Relaxed structures from a DFT study of In on Si's site at the Si core of the Frank partial of vacancy type in SiC (P63mc)

They can include metastable forms and reference structures, such as a clean host or a free molecule. Learned potentials proposed many of the starting structures, and made any amorphous part.

The defect in the dipole's cell (C360InSi359, charge -1), relaxed in r2SCAN:
720
Lattice="15.9459 -19.0004 0.0069 16.0182 19.0004 0.1043 0 0 12.3107" pbc="T T T"
C 15.938 -9.067 0.033
C 21.254 -8.996 0.05
Si 19.472 -8.439 0.047
C 14.194 -6.483 0.048
C 19.475 -6.553 0.067
Si 15.979 -5.929 0.064
Si 21.229 -5.876 0.072
C 16.024 -4.059 0.097
C 21.235 -4.019 0.091
C 10.707 -3.705 0.065
Si 17.787 -3.44 0.101
Si 22.973 -3.352 0.084
Si 12.545 -3.335 0.098
C 17.86 -1.568 0.135
C 23.072 -1.502 0.104
Si 16.124 -0.936 0.148
Si 21.327 -0.937 0.148
C 8.99 2.866 0.118
C 19.507 3.414 0.133
Si 10.734 3.748 0.149
Si 21.274 3.962 0.117
Si 16.034 4.056 0.141
C 10.691 5.606 0.113
Si 7.12 5.747 0.066
C 21.288 5.832 0.092
C 16.012 5.929 0.115
Si 12.459 6.378 0.114
Si 17.775 6.568 0.106
C 7.13 7.655 0.064
C 12.47 8.256 0.095
C 17.771 8.46 0.087
Si 10.662 8.687 0.086
Si 15.995 9.078 0.088
C 10.665 10.568 0.067
C 12.687 -1.509 0.177
Si 10.977 -0.868 0.228
C 28.256 -0.391 0.202
C 16.121 0.929 0.177
C 21.348 0.905 0.224
Si 19.576 1.545 0.18
Si 14.387 1.551 0.196
C 14.295 3.411 0.154
C 11.041 0.92 0.287
Si 9.221 1.025 0.395
Si 6.356 0.23 1.226
C 7.998 -3.317 1.407
Si 4.46 -2.306 1.424
C 4.499 -0.358 1.352
C 25.329 0.39 1.442
C 16.797 -16.752 1.481
C 18.626 -14.199 1.525
C 13.243 -14.03 1.508
Si 15.039 -13.486 1.518
Si 20.411 -13.518 1.55
C 15.048 -11.564 1.545
C 9.731 -11.083 1.526
Si 13.292 -10.814 1.541
C 7.946 -8.385 1.502
Si 11.516 -8.143 1.54
C 6.167 -5.675 1.479
Si 7.971 -5.223 1.463
C 2.635 -2.904 1.454
Si 0.814 0.321 1.453
C 6.353 2.286 1.481
Si 2.67 2.878 1.476
C 20.406 -11.588 1.575
Si 18.611 -10.997 1.564
C 18.599 -9.098 1.581
C 13.269 -8.922 1.557
C 23.928 -8.746 1.601
Si 16.831 -8.455 1.578
Si 22.119 -8.309 1.596
C 16.841 -6.567 1.601
C 22.116 -6.445 1.608
C 11.519 -6.261 1.556
Si 18.607 -5.94 1.609
Si 13.338 -5.83 1.589
Si 23.869 -5.723 1.608
C 18.637 -4.068 1.635
C 13.393 -3.981 1.632
C 23.843 -3.915 1.613
Si 15.177 -3.418 1.641
Si 20.386 -3.411 1.637
Si 9.815 -3.009 1.607
Si 25.489 -2.975 1.601
C 29.138 -2.972 1.608
Si 24.209 -1.116 1.557
C 30.957 -0.309 1.587
Si 27.272 0.466 1.561
C 27.387 2.517 1.569
Si 29.202 3.022 1.584
Si 8.039 3.309 1.631
Si 23.91 3.778 1.574
C 8.033 5.219 1.617
C 23.944 5.637 1.593
C 18.647 5.926 1.644
Si 25.761 6.022 1.613
Si 9.779 6.099 1.644
Si 15.127 6.537 1.65
Si 20.425 6.496 1.629
C 9.801 7.983 1.627
Si 7.985 8.376 1.605
C 15.125 8.422 1.631
C 20.423 8.382 1.616
Si 23.997 8.724 1.611
Si 13.331 8.945 1.63
Si 18.661 9.072 1.621
C 13.321 10.844 1.611
C 18.646 10.971 1.607
Si 11.511 11.309 1.602
Si 22.205 11.414 1.602
Si 16.862 11.63 1.607
C 11.497 13.227 1.59
C 16.847 13.551 1.592
Si 13.232 14.082 1.601
Si 18.642 14.172 1.582
Si 14.992 16.75 1.581
C 15.269 -1.554 1.684
C 20.462 -1.55 1.678
Si 13.544 -0.914 1.713
Si 18.717 -0.941 1.679
C 13.564 0.927 1.744
C 18.713 0.925 1.71
Si 16.968 1.561 1.705
C 11.679 3.323 1.699
C 22.115 3.345 1.667
C 16.902 3.437 1.679
Si 13.41 3.991 1.687
Si 18.652 4.049 1.669
C 13.373 5.842 1.656
C 9.947 -1.178 1.796
Si 11.826 1.508 1.8
Si 22.211 1.497 1.838
C 8.763 -0.068 2.044
C 7.284 -0.56 2.612
Si 7.181 -2.51 2.902
Si 3.576 0.304 2.93
Si 24.5 1.253 2.868
C 14.054 -16.694 3.022
Si 15.881 -16.101 3.024
Si 12.388 -13.298 3.049
Si 8.849 -7.848 3.041
C 8.833 -5.948 3.02
Si 5.315 -4.949 3.011
C 5.35 -3.004 2.973
C 1.743 -0.327 2.976
C 3.595 2.237 3.006
Si 5.408 2.908 3.03
C 15.92 -14.172 3.054
Si 17.717 -13.557 3.067
C 17.721 -11.637 3.095
C 12.387 -11.379 3.073
Si 15.945 -10.969 3.09
Si 21.267 -10.887 3.122
Si 10.64 -10.564 3.065
C 15.937 -9.072 3.109
C 21.254 -9 3.13
C 10.603 -8.671 3.073
Si 14.18 -8.363 3.102
Si 19.474 -8.437 3.125
Si 24.803 -8.044 3.144
C 14.194 -6.485 3.126
C 19.479 -6.55 3.145
C 24.805 -6.178 3.145
Si 15.979 -5.929 3.142
Si 21.235 -5.871 3.149
Si 10.66 -5.569 3.094
Si 26.525 -5.261 3.141
C 10.706 -3.705 3.142
Si 22.988 -3.326 3.142
C 26.494 -3.333 3.139
Si 28.178 -2.341 3.129
C 23.144 -1.432 3.127
C 28.101 -0.281 3.128
Si 29.99 0.347 3.11
C 24.715 3.079 3.105
Si 26.561 3.315 3.117
C 5.389 4.871 3.082
C 26.608 5.248 3.142
Si 7.121 5.747 3.144
Si 23.083 6.32 3.137
C 7.131 7.654 3.142
C 23.08 8.2 3.147
C 10.668 10.564 3.145
C 21.307 10.843 3.143
C 15.98 10.976 3.149
Si 14.18 11.548 3.149
Si 19.542 11.583 3.142
C 14.158 13.48 3.139
C 19.533 13.503 3.124
Si 15.936 14.182 3.131
C 15.92 16.108 3.119
Si 17.739 16.748 3.099
C 16.023 -4.059 3.175
C 21.246 -4.006 3.166
Si 17.786 -3.44 3.178
Si 12.544 -3.334 3.175
C 17.857 -1.567 3.211
Si 16.122 -0.935 3.223
Si 21.351 -0.92 3.213
C 16.124 0.93 3.244
C 8.989 2.866 3.195
C 14.294 3.411 3.229
C 19.499 3.418 3.212
Si 10.733 3.748 3.226
Si 21.262 3.979 3.199
Si 16.034 4.056 3.214
C 10.691 5.606 3.19
C 21.282 5.843 3.171
C 16.013 5.929 3.19
Si 12.46 6.376 3.191
Si 17.775 6.568 3.18
C 12.472 8.253 3.172
C 17.772 8.459 3.163
Si 10.664 8.683 3.164
Si 21.326 8.951 3.152
Si 15.996 9.076 3.165
C 12.685 -1.509 3.253
Si 10.976 -0.868 3.305
C 21.279 0.91 3.331
Si 19.546 1.546 3.265
Si 14.388 1.551 3.268
C 11.04 0.92 3.363
Si 9.22 1.025 3.472
Si 6.359 0.23 4.305
C 4.504 -0.358 4.432
Si 7.971 -5.224 4.541
C 7.999 -3.317 4.485
C 2.638 -2.906 4.533
Si 4.463 -2.307 4.503
Si 0.801 0.32 4.522
C 25.267 0.451 4.49
C 16.791 -16.755 4.559
C 18.623 -14.201 4.602
C 13.237 -14.038 4.587
Si 15.034 -13.491 4.597
Si 20.409 -13.52 4.627
C 15.045 -11.569 4.623
C 9.733 -11.098 4.598
Si 18.61 -10.999 4.641
Si 13.287 -10.822 4.617
C 13.267 -8.927 4.633
C 7.947 -8.386 4.579
Si 11.516 -8.142 4.617
C 11.519 -6.26 4.633
C 6.167 -5.676 4.556
Si 24.22 -1.107 4.637
C 30.911 -0.312 4.649
Si 27.2 0.521 4.606
C 6.354 2.286 4.559
Si 2.669 2.875 4.554
C 20.405 -11.59 4.653
C 18.599 -9.098 4.658
C 23.927 -8.752 4.68
Si 16.83 -8.458 4.654
Si 22.12 -8.31 4.673
C 16.841 -6.568 4.677
C 22.117 -6.443 4.685
Si 18.607 -5.94 4.686
Si 13.337 -5.829 4.666
Si 23.868 -5.717 4.681
C 18.638 -4.067 4.71
C 13.392 -3.98 4.709
C 23.841 -3.899 4.681
Si 15.175 -3.417 4.717
Si 20.388 -3.41 4.71
Si 9.816 -3.009 4.684
Si 25.493 -2.977 4.679
C 29.12 -2.945 4.669
C 20.474 -1.55 4.74
Si 18.718 -0.94 4.749
C 27.372 2.517 4.657
Si 29.193 3.021 4.667
Si 8.039 3.309 4.709
C 22.095 3.355 4.747
Si 23.887 3.787 4.656
Si 18.641 4.054 4.745
C 8.033 5.219 4.695
C 23.937 5.639 4.669
C 13.374 5.841 4.734
C 18.642 5.93 4.721
Si 25.76 5.998 4.683
Si 9.78 6.099 4.722
Si 15.128 6.536 4.727
Si 20.417 6.507 4.705
C 9.802 7.982 4.705
Si 7.985 8.372 4.684
C 15.127 8.42 4.708
C 20.419 8.39 4.693
Si 23.997 8.722 4.686
Si 13.332 8.94 4.708
Si 18.659 9.074 4.698
C 13.323 10.837 4.69
C 18.646 10.972 4.684
Si 11.514 11.3 4.684
Si 22.205 11.413 4.68
Si 16.863 11.629 4.685
C 11.5 13.215 4.675
C 16.85 13.549 4.67
Si 13.226 14.083 4.672
Si 18.644 14.17 4.661
Si 14.982 16.749 4.653
C 15.264 -1.553 4.758
Si 13.541 -0.913 4.789
C 13.562 0.928 4.817
C 18.682 0.925 4.789
Si 16.95 1.562 4.783
C 11.679 3.323 4.776
C 16.893 3.438 4.756
Si 13.41 3.991 4.764
C 9.949 -1.177 4.874
Si 11.825 1.509 4.875
Si 22.162 1.507 4.918
C 8.765 -0.068 5.122
C 7.286 -0.56 5.69
Si 7.182 -2.51 5.98
C 1.733 -0.328 6.046
Si 3.573 0.303 6.003
Si 24.473 1.262 5.972
C 14.046 -16.695 6.099
Si 15.876 -16.102 6.103
C 15.917 -14.174 6.132
Si 17.715 -13.559 6.144
Si 12.383 -13.3 6.131
Si 10.639 -10.564 6.138
C 10.603 -8.671 6.148
Si 8.848 -7.849 6.119
C 8.833 -5.948 6.097
Si 5.315 -4.949 6.089
C 5.35 -3.005 6.051
C 28.049 -0.273 6.149
C 3.593 2.236 6.083
Si 5.407 2.907 6.107
C 17.72 -11.638 6.172
C 12.385 -11.381 6.152
Si 15.944 -10.971 6.167
Si 21.267 -10.887 6.199
C 15.936 -9.073 6.185
C 21.253 -9 6.206
Si 14.179 -8.364 6.178
Si 19.474 -8.438 6.202
Si 24.803 -8.045 6.22
C 19.478 -6.55 6.222
C 14.193 -6.486 6.202
C 24.804 -6.179 6.216
Si 15.978 -5.93 6.218
Si 21.234 -5.872 6.225
Si 10.66 -5.569 6.172
Si 26.523 -5.264 6.221
C 21.244 -4.008 6.241
C 10.707 -3.705 6.22
Si 22.984 -3.326 6.215
C 26.488 -3.336 6.217
Si 28.163 -2.337 6.2
C 23.134 -1.427 6.194
Si 29.963 0.35 6.181
C 24.697 3.085 6.185
Si 26.548 3.314 6.206
C 5.388 4.871 6.159
C 26.601 5.246 6.221
Si 7.121 5.746 6.222
C 21.273 5.858 6.245
Si 23.075 6.331 6.213
C 7.131 7.653 6.221
C 23.077 8.206 6.222
C 17.772 8.461 6.241
Si 10.664 8.683 6.243
Si 21.324 8.954 6.23
Si 15.995 9.076 6.243
C 10.668 10.563 6.225
C 21.306 10.845 6.221
C 15.979 10.976 6.227
Si 14.179 11.549 6.224
Si 19.542 11.584 6.22
C 14.156 13.482 6.21
C 19.533 13.503 6.203
Si 15.935 14.182 6.205
C 15.915 16.109 6.189
Si 17.735 16.747 6.174
C 16.021 -4.059 6.25
Si 17.783 -3.441 6.252
Si 12.545 -3.334 6.253
C 17.849 -1.568 6.278
C 12.687 -1.508 6.332
Si 16.116 -0.934 6.296
Si 21.336 -0.922 6.282
C 16.108 0.931 6.321
Si 14.379 1.552 6.346
Si 19.51 1.551 6.335
C 8.99 2.866 6.273
C 14.291 3.411 6.307
C 19.483 3.423 6.287
Si 10.734 3.747 6.305
Si 21.239 4 6.272
Si 16.03 4.058 6.293
C 10.692 5.606 6.269
C 16.012 5.93 6.269
Si 12.461 6.375 6.27
Si 17.774 6.57 6.259
C 12.472 8.252 6.251
Si 10.977 -0.868 6.383
C 11.042 0.92 6.442
C 21.235 0.91 6.394
Si 9.222 1.026 6.551
Si 6.356 0.23 7.382
C 4.499 -0.358 7.508
C 16.79 -16.755 7.635
C 6.167 -5.675 7.635
Si 7.971 -5.224 7.619
C 7.999 -3.317 7.563
C 2.635 -2.905 7.609
Si 4.46 -2.307 7.579
Si 0.795 0.319 7.593
C 25.226 0.441 7.624
C 6.353 2.285 7.637
Si 2.667 2.875 7.631
C 18.624 -14.201 7.678
C 13.234 -14.036 7.667
Si 15.033 -13.49 7.677
Si 20.41 -13.519 7.704
C 15.045 -11.567 7.701
C 20.405 -11.589 7.73
C 9.729 -11.082 7.67
Si 18.61 -10.998 7.717
Si 13.288 -10.818 7.694
C 18.599 -9.099 7.734
C 13.268 -8.925 7.709
Si 16.83 -8.456 7.729
C 7.945 -8.384 7.658
Si 22.119 -8.31 7.75
Si 11.515 -8.143 7.694
C 11.519 -6.261 7.711
Si 13.337 -5.829 7.743
C 23.838 -3.913 7.748
C 29.124 -2.961 7.729
Si 24.184 -1.124 7.725
C 30.913 -0.312 7.712
Si 27.189 0.501 7.693
C 27.365 2.513 7.738
Si 23.871 3.814 7.728
C 23.93 5.659 7.741
C 16.847 13.55 7.747
Si 13.226 14.085 7.743
Si 18.642 14.171 7.738
Si 14.979 16.748 7.724
C 23.927 -8.747 7.759
C 16.839 -6.568 7.753
C 22.115 -6.445 7.762
Si 18.604 -5.942 7.763
Si 23.867 -5.723 7.753
C 18.63 -4.071 7.786
C 13.393 -3.98 7.787
Si 15.176 -3.417 7.796
Si 20.377 -3.417 7.781
Si 9.816 -3.009 7.762
Si 25.482 -2.975 7.756
C 15.269 -1.552 7.839
C 20.438 -1.56 7.794
Si 18.696 -0.939 7.817
Si 29.186 3.019 7.75
Si 8.039 3.308 7.787
C 16.889 3.44 7.835
C 22.072 3.386 7.807
Si 13.41 3.991 7.844
Si 18.637 4.057 7.826
C 8.033 5.219 7.773
C 13.374 5.842 7.813
C 18.642 5.931 7.802
Si 25.753 6.023 7.756
Si 9.78 6.099 7.8
Si 15.128 6.537 7.806
Si 20.419 6.506 7.79
C 9.801 7.982 7.784
Si 7.985 8.375 7.762
C 15.126 8.422 7.787
C 20.421 8.389 7.774
Si 23.995 8.725 7.764
Si 13.331 8.944 7.786
Si 18.659 9.074 7.777
C 13.32 10.843 7.767
C 18.645 10.973 7.763
Si 11.511 11.307 7.765
Si 22.204 11.414 7.758
Si 16.862 11.63 7.763
C 11.495 13.226 7.759
Si 13.544 -0.913 7.869
C 13.564 0.929 7.9
C 18.653 0.926 7.858
Si 22.089 1.537 7.942
Si 16.933 1.563 7.858
C 11.679 3.323 7.856
C 9.949 -1.177 7.952
Si 11.826 1.509 7.956
C 8.764 -0.068 8.2
C 7.285 -0.56 8.767
Si 24.262 1.343 8.962
C 5.349 -3.004 9.128
Si 7.181 -2.51 9.058
C 28.128 -0.369 9.108
C 1.727 -0.327 9.122
Si 3.568 0.304 9.081
C 14.046 -16.693 9.175
Si 15.873 -16.102 9.18
C 15.923 -14.169 9.209
Si 17.717 -13.557 9.22
Si 12.387 -13.283 9.211
C 17.723 -11.636 9.249
C 12.389 -11.367 9.23
Si 15.95 -10.962 9.242
Si 10.639 -10.563 9.216
C 10.602 -8.67 9.227
Si 8.848 -7.848 9.197
C 8.833 -5.948 9.175
Si 10.66 -5.569 9.249
Si 5.315 -4.948 9.166
C 23.041 -1.502 9.218
C 3.592 2.236 9.16
Si 5.406 2.907 9.184
C 24.703 3.111 9.237
C 5.388 4.871 9.236
Si 21.267 -10.885 9.278
C 15.938 -9.068 9.261
C 21.254 -8.996 9.286
Si 14.179 -8.361 9.254
Si 19.472 -8.439 9.28
Si 24.801 -8.034 9.301
C 19.473 -6.555 9.3
C 14.193 -6.483 9.279
C 24.801 -6.163 9.299
Si 15.978 -5.929 9.296
Si 21.227 -5.878 9.302
Si 26.516 -5.239 9.305
C 16.023 -4.059 9.329
C 21.228 -4.021 9.316
C 10.707 -3.705 9.297
Si 17.785 -3.44 9.332
Si 22.961 -3.352 9.274
Si 12.546 -3.334 9.331
C 26.477 -3.297 9.301
Si 28.178 -2.326 9.254
Si 21.285 -0.934 9.327
Si 29.957 0.336 9.25
Si 26.553 3.379 9.268
C 26.595 5.296 9.28
C 10.691 5.606 9.347
Si 7.12 5.747 9.299
C 21.278 5.848 9.333
C 16.012 5.93 9.349
Si 23.08 6.322 9.301
Si 12.46 6.377 9.348
Si 17.774 6.569 9.34
C 7.13 7.655 9.298
C 23.08 8.201 9.304
C 12.47 8.255 9.328
C 17.771 8.461 9.321
Si 10.662 8.686 9.32
Si 21.326 8.952 9.311
Si 15.995 9.078 9.322
C 10.665 10.568 9.303
C 21.307 10.844 9.3
C 15.978 10.979 9.305
Si 14.178 11.555 9.303
Si 19.542 11.584 9.298
C 14.153 13.49 9.288
C 19.532 13.504 9.28
Si 15.933 14.186 9.283
C 15.912 16.111 9.265
Si 17.732 16.749 9.25
C 17.857 -1.566 9.364
C 12.687 -1.509 9.41
Si 16.122 -0.934 9.38
C 16.118 0.931 9.41
C 21.182 0.902 9.424
Si 19.485 1.549 9.399
Si 14.384 1.552 9.43
C 8.99 2.866 9.351
C 14.293 3.411 9.387
C 19.485 3.422 9.367
Si 10.734 3.748 9.383
Si 21.25 3.986 9.357
Si 16.032 4.057 9.374
Si 10.978 -0.868 9.462
C 11.042 0.92 9.521
Si 9.222 1.025 9.629
Si 6.356 0.23 10.459
C 7.999 -3.317 10.641
C 4.498 -0.358 10.584
C 16.79 -16.754 10.712
C 13.276 -13.981 10.744
C 7.946 -8.384 10.736
C 6.167 -5.675 10.712
Si 7.971 -5.223 10.697
C 2.634 -2.904 10.686
Si 4.459 -2.307 10.656
Si 0.791 0.32 10.673
C 23.836 0.751 10.716
C 6.353 2.286 10.714
Si 2.666 2.876 10.708
C 18.624 -14.2 10.756
Si 15.055 -13.461 10.753
Si 20.41 -13.519 10.782
C 20.405 -11.589 10.808
C 15.061 -11.547 10.778
C 9.73 -11.086 10.753
Si 18.611 -10.998 10.796
Si 13.296 -10.811 10.771
C 18.598 -9.099 10.813
C 13.27 -8.919 10.787
C 23.927 -8.745 10.836
Si 16.83 -8.456 10.808
Si 22.123 -8.301 10.828
Si 11.516 -8.142 10.772
C 16.84 -6.567 10.832
C 22.123 -6.429 10.84
C 11.519 -6.26 10.789
Si 18.605 -5.941 10.841
Si 13.338 -5.829 10.821
Si 23.876 -5.684 10.835
C 23.849 -3.849 10.832
Si 9.816 -3.009 10.84
C 29.12 -2.936 10.817
Si 25.482 -2.845 10.831
Si 23.902 -1.066 10.8
C 30.909 -0.313 10.796
C 27.412 2.811 10.793
Si 29.209 3.079 10.817
Si 23.902 3.767 10.819
C 23.938 5.629 10.832
Si 25.757 6.017 10.839
Si 7.985 8.377 10.839
Si 23.997 8.725 10.844
C 13.32 10.844 10.844
C 18.645 10.973 10.84
Si 11.512 11.311 10.839
Si 22.205 11.414 10.836
Si 16.862 11.632 10.84
C 11.497 13.228 10.829
C 16.847 13.552 10.824
Si 13.224 14.099 10.825
Si 18.642 14.172 10.815
Si 14.978 16.753 10.804
C 18.635 -4.068 10.866
C 13.394 -3.98 10.865
Si 15.177 -3.417 10.874
Si 20.386 -3.415 10.866
C 15.27 -1.553 10.918
C 20.466 -1.552 10.897
Si 13.545 -0.914 10.947
Si 18.714 -0.941 10.909
In 27.141 0.557 10.855
Si 22.114 1.448 10.932
Si 16.955 1.561 10.95
Si 8.039 3.309 10.864
C 11.68 3.323 10.933
C 22.112 3.311 10.882
C 16.896 3.438 10.916
Si 13.41 3.992 10.922
Si 18.645 4.052 10.907
C 8.032 5.219 10.85
C 13.373 5.842 10.891
C 18.645 5.928 10.882
Si 9.779 6.1 10.877
Si 15.127 6.537 10.884
Si 20.422 6.501 10.87
C 9.8 7.984 10.861
C 15.125 8.423 10.864
C 20.421 8.386 10.853
Si 13.33 8.946 10.863
Si 18.66 9.074 10.856
C 9.948 -1.178 11.03
C 13.564 0.928 10.98
C 18.69 0.924 10.958
Si 11.826 1.508 11.034
C 8.764 -0.068 11.277
C 7.284 -0.56 11.844
Si 7.181 -2.51 12.135
Si 24.993 1.243 12.09
Si 5.315 -4.948 12.244
C 5.349 -3.004 12.205
C 1.731 -0.326 12.201
Si 3.57 0.304 12.158
C 3.593 2.237 12.238
C 14.055 -16.69 12.251
Si 15.877 -16.099 12.257
C 15.927 -14.166 12.287
Si 17.72 -13.556 12.301
Si 12.403 -13.271 12.283
C 17.724 -11.635 12.329
C 12.395 -11.36 12.307
Si 15.951 -10.961 12.324
Si 10.641 -10.563 12.297
C 10.603 -8.67 12.305
Si 14.18 -8.361 12.335
Si 8.849 -7.848 12.274
C 8.833 -5.948 12.253
Si 10.66 -5.569 12.327
Si 5.407 2.908 12.262
C 24.748 3.078 12.344
Si 26.589 3.411 12.35
C 5.388 4.872 12.314
C 15.914 16.112 12.345
Si 17.733 16.75 12.329
Si 21.267 -10.885 12.354
Si 24.801 -8.033 12.373
C 24.802 -6.161 12.371
Si 26.519 -5.232 12.366
C 26.487 -3.287 12.36
Si 28.212 -2.323 12.391
Si 30 0.327 12.368
C 26.614 5.312 12.393
Si 23.086 6.319 12.375
C 23.081 8.199 12.381
Si 21.327 8.951 12.387
C 21.307 10.844 12.377
C 15.978 10.979 12.382
Si 14.178 11.555 12.379
Si 19.542 11.584 12.376
C 14.154 13.49 12.366
C 19.532 13.504 12.358
Si 15.934 14.186 12.361
